DFT results

With TASK, we obtain for an O vacancy with added N near the interface of amorphous HfO2 on amorphous In2O3 (5.4 Å into the amorphous HfO2 from interface 1) (remark: one site in one model; shallow levels aren't counted; the defect moves or rebonds away from this site; includes a wider rearrangement of the stack) a thermodynamically stable charge state with EF at the valence band maximum of amorphous In2O3 of 4 e and a stable charge state with the Fermi level at the conduction band minimum of a-In2O3 of -1 e.